DFT results

bcc K (-2.4% isotropic strain within the (110) plane) was studied in MACE-MPA-0 (machine-learned potential), where its strain energy equals 1.713 meV atom⁻¹ and its ⟨σ∥⟩ (tension positive) equals -0.157 GPa.
InGaAlP3 (indium gallium aluminum phosphide) (P3m1) (+1.6% uniaxial strain parallel to [0001]) was studied in PET-OMAD-S+D3(BJ) (machine-learned potential), where its strain energy equals 2.263 meV atom⁻¹ and its uniaxial stress (+ tensile, − compressive) equals 2.113 GPa.
ordered Sc0.5Al0.5N (P3m1) (+2.4% isotropic strain within the (0001) plane) was studied in PET-OMAD-S (machine-learned potential), where its strain energy equals 6.974 meV atom⁻¹ and its ⟨σ∥⟩ (tension positive) equals 2.807 GPa.
Within PET-OMat-S (machine-learned potential), cubic CdF2 (under biaxial strain of +1.6% in the (001) plane, other dimensions fixed) is found to have a strain energy of 4.541 meV atom⁻¹ and a ⟨σ∥⟩ (tension positive) of 3.261 GPa.
Within GGA-PBE, CsCl-type MgAg (+1.6% isotropic strain within the (110) plane) (remark: doubtful) is found to have a strain energy of 3.588 meV atom⁻¹.
Within Tersoff (force field), zincite (ZnO) (+0.5% isotropic strain within the (0001) plane) is found to have a strain energy of 0.405 meV atom⁻¹ and a ⟨σ∥⟩ (tension positive) of 1.100 GPa.
Within r²SCAN, rocksalt LiF (+1% uniaxial strain parallel to [001]) is found to have a strain energy of 0.108 meV atom⁻¹ and a uniaxial stress (+ tensile, − compressive) of 1.351 GPa.
Within GGA-PBE, Hf2Ge (hafnium germanide) (I4/mcm) (-1.2% isotropic strain within the (001) plane) is found to have a strain energy of 5.263 meV atom⁻¹ and a ⟨σ∥⟩ (tension positive) of -3.590 GPa.
rock-salt TiC (Fm-3m) (+1.6% biaxial strain in the (001) plane, other dimensions held) was studied in PET-OMat-S (machine-learned potential), where its strain energy equals 9.058 meV atom⁻¹ and its ⟨σ∥⟩ (tension positive) equals 8.508 GPa.
Li2PdO2 (lithium palladium oxide) (Immm) (-1.5% uniaxial strain parallel to [010]) was studied in GGA-PBE, where its strain energy equals 0.945 meV atom⁻¹ and its uniaxial stress (+ tensile, − compressive) equals -1.886 GPa.
B2AsSb (P-4m2) (+2% isotropic strain within the (100) plane) was studied in rev-vdW-DF2, where its strain energy equals 10.99 meV atom⁻¹ and its ⟨σ∥⟩ (tension positive) equals 5.349 GPa.
beta-cristobalite SiO2 (I-42d) (+3% isotropic strain within the (001) plane) was studied in non-SCC DFTB (tight binding), where its strain energy equals 3.186 meV atom⁻¹ and its ⟨σ∥⟩ (tension positive) equals 1.210 GPa.
Within PET-MAD-S 1.6 (machine-learned potential), cubic ZnS (-1% uniaxial strain parallel to [111]) is found to have a strain energy of 0.740 meV atom⁻¹ and a uniaxial stress (+ tensile, − compressive) of -1.191 GPa.
CaCd2P2 (calcium cadmium phosphide) (P-3m1) (+2.4% isotropic strain within the (0001) plane) was studied in GGA-PBEsol, where its strain energy equals 10.23 meV atom⁻¹ and its ⟨σ∥⟩ (tension positive) equals 3.201 GPa.
Within Stillinger-Weber (force field), zincblende CdTe (F-43m) (-1.5% uniaxial strain parallel to [001]) is found to have a strain energy of 0.781 meV atom⁻¹ and a uniaxial stress (+ tensile, − compressive) of -0.481 GPa.
Within GGA-PBEsol, hexagonal La2O3 (+1% uniaxial strain parallel to [11-20]) is found to have a strain energy of 0.434 meV atom⁻¹ and a uniaxial stress (+ tensile, − compressive) of 0.929 GPa.
Within LAK, zincblende AlP (-1% uniaxial strain parallel to [111]) is found to have a strain energy of 1.123 meV atom⁻¹ and a uniaxial stress (+ tensile, − compressive) of -1.723 GPa.
Within GGA-PBEsol, NaZnSb (sodium zinc antimonide) (P4/nmm) (under biaxial strain of +2% in the (001) plane, other dimensions fixed) (remark: doubtful) is found to have a strain energy of 5.095 meV atom⁻¹.
rock-salt NaCl (Fm-3m) (-1.6% uniaxial strain along [110]) was studied in GGA-PBEsol, where its strain energy equals 0.776 meV atom⁻¹ and its uniaxial stress (+ tensile, − compressive) equals -0.569 GPa.
Within PET-OMat-S (machine-learned potential), Li2ZrN2 (P-3m1) (-1% uniaxial strain along [11-20]) is found to have a strain energy of 1.057 meV atom⁻¹ and a uniaxial stress (+ tensile, − compressive) of -3.325 GPa.
Within PET-MAD-S 1.6+D3(BJ) (machine-learned potential), villiaumite (NaF) (under biaxial strain of +1% in the (001) plane, other dimensions fixed) is found to have a strain energy of 1.079 meV atom⁻¹ and a ⟨σ∥⟩ (tension positive) of 1.401 GPa.
Within PET-OMAD-S (machine-learned potential), TaV2 Laves phase (Fd-3m) (+1% isotropic strain within the (001) plane) is found to have a strain energy of 1.987 meV atom⁻¹ and a ⟨σ∥⟩ (tension positive) of 2.153 GPa.
Cu (Fm-3m) (+0.75% biaxial strain in the (001) plane) was studied in MEAM (force field), where its strain energy equals 0.490 meV atom⁻¹ and its ⟨σ∥⟩ (tension positive) equals 0.878 GPa.
L12 MgAg3 (-0.8% isotropic strain within the (001) plane) was studied in GGA-PBEsol (remark: doubtful), where its strain energy equals 0.306 meV atom⁻¹.